Au2Hg6SO3 [Pmm2] / PBE+D3(BJ) (remark: doubtful: the cell and its end members may not have kept one structure) / alloy formation enthalpy from the Pmma parent compounds AuHg3O2 and AuHg3S2 29.26 meV atom⁻¹